Compound & Case & Functional & Product Ga-I bond length (new bond) [Å] \\
\hline
hydroxylated β-Ga2O3(010), with 5.8 terminal OH and 5.8 bridging OH per nm² & etch step *Ga + *OH + HI(g) → *Ga-I + H2O(g) (HI turning OH into H2O), 1.37 nm² cell & r2SCAN+rVV10 & 2.74 \\